Calculated properties

compound & symmetry & case & functional & remark & formation energy from the elements [eV/atom] \\
\hline
ordered NiSi0.25Ge0.75 & Pm & - & vdW-DF-cx & - & -0.3 \\
Mg3Sb2P4 & P-43m & - & DFT (r2SCAN) & - & -0.2 \\
AlWN2 & P3m1 & - & DFT (LDA) & - & -0.9 \\
Co2NiMnY2 & Pmna & m/n superlattice, m = 2, n = 2 & DFT-PBEsol & - & -0.2 \\
Li3OCl & Pm-3m & - & DFT (r2SCAN) & - & -2.0 \\
AlGaSe3 & Cc & - & PET-OMat-S (machine-learned potential) & - & -0.7 \\
PtNiSiGe & P21 & 2 + 2 superlattice & DFT (LDA) & - & -0.5 \\
ordered Si0.5Ge0.5S2 & Pccm & m/n superlattice, m = 1, n = 1 & RPBE+D3 & doubtful: it includes the strain energy of another functional's geometry & -0.5 \\
SnCsClIBr & P4/mmm & m/n superlattice, m = 1, n = 1 & DFT-PBEsol & doubtful: it includes the strain energy of another functional's geometry & -1.3 \\
AlGa3P2SbAs & Pm & m/n superlattice, m = 2, n = 2 & DFT-PBE & - & -0.3 \\
La4Sb2F4BrCl & Pmm2 & 1 + 1 superlattice & revPBE+D3(BJ) & doubtful: it includes the strain energy of another functional's geometry & -2.7 \\
SnPbSi4Ge6 & Pmm2 & 1 + 1 superlattice & DFT (LDA) & - & 0.1 \\
Pb2HfZrO6 & P4mm & 2 + 2 superlattice & DFT-PBEsol & - & -2.6 \\
KAlF4 & I-4m2 & - & DFT-PBEsol & - & -3.2 \\
ZrHfSSeTe2 & P3m1 & m/n superlattice, m = 2, n = 2 & PBE+D3(BJ) & - & -1.2 \\
NbTaHfC3 & P3m1 & - & DFT (r2SCAN) & - & -0.9 \\
WMoGe2Si2 & P4mm & m/n superlattice, m = 2, n = 2 & SevenNet-l3i5 (machine-learned potential) & - & -0.2 \\
HfZr2MoC4 & Cm & - & optB88-vdW & - & -0.4 \\
Sn2GeSiO8 & I-4 & - & DFT (r2SCAN) & doubtful: it includes the strain energy of another functional's geometry & -2.0 \\
AgLi2Sb & F-43m & - & DFT-PBEsol & - & -0.5 \\
NiMnSTe & P3m1 & - & SevenNet-l3i5 (machine-learned potential) & doubtful: it relaxed to a cell whose proportions differ from the given one's by over 8% & -0.2 \\
AlNiCuTi & P4mm & - & WC & - & -0.4 \\
Ni2RuPtSi2Ge2 & P1 & m/n superlattice, m = 2, n = 2 & PET-OMat-S (machine-learned potential) & - & -0.4 \\
MgAgY & P6_3/mmc & - & AM05 & doubtful: it includes the strain energy of another functional's geometry & -0.2 \\
LaSrGe4 & P6/mmm & m/n superlattice, m = 1, n = 1 & PBE+D3(BJ) & doubtful: it includes the strain energy of another functional's geometry & -0.6 \\
MnCdO2 & P3m1 & - & DFT (LDA) & not the ground state & -1.2 \\
VTiMoNbSi4 & Pmm2 & m/n superlattice, m = 2, n = 2 & MACE-MPA-0 (machine-learned potential) & - & -0.3 \\
BaAsBr & Cc & - & DFT (LDA) & doubtful: it includes the strain energy of another functional's geometry & -1.1 \\
ZrTiGe2 & Pmma & - & TPSS & doubtful: it includes the strain energy of another functional's geometry & -0.6 \\
Zn2Hg2Se2TeS & P3m1 & m/n superlattice, m = 2, n = 2 & PET-OMat-S+D3(BJ) (machine-learned potential) & - & -0.3 \\
CdMg2AsP & P-4m2 & m/n superlattice, m = 4, n = 4 & MACE-MPA-0 (machine-learned potential) & - & -0.4 \\
VZrSiGe & Pmm2 & - & DFT (LDA) & - & -0.4 \\